DFT results

Na2TlCl3 (space group Immm)
functional: AK13
average electron effective mass: 1.31 m₀

BaAsH (space group P2_1/m)
functional: PBEsol+D3
remark: doubtful: the gap is so narrow that the bands may be inverted
average electron effective mass: 0.36 m₀

InSc2LuN4 (space group P4/mmm)
functional: PBEsol
average electron effective mass: 0.28 m₀

hafnium germanate (space group I4_1/amd)
functional: r2SCAN+D3(BJ)-ATM
average electron effective mass: 0.47 m₀